{"compound": "a-InGaZnO (In:Ga:Zn = 2:2:1)", "system": "O atom (bonded to 3 In and 1 Zn at 1.93 to 2.27 Å), defect-free, quenched sample 3", "method": "HSE06 on r²SCAN geometries", "remark": "such values missed their lab check; a learned potential made the glass", "C_Q(¹⁷O) [MHz]": 1.54}
{"compound": "amorphous Ga2O3", "system": "O atom (bonded to 3 Ga at 1.84 to 1.92 Å) (the 2nd highest in coupling of 3 such), defect-free, quenched sample 4", "method": "LAK on r²SCAN geometries", "remark": "such values missed their lab check; a learned potential made the glass", "C_Q(¹⁷O) [MHz]": 3.82}